Computed values

[HSE] As1 Cd2 Fr4 Sb3 Zn2 (space group Imm2, #44): ΔH_mix relative to Fr₂ZnCdAs₂ (P6̄m2) and Fr₂ZnCdSb₂ (P6̄m2) = 24.37 meV per atom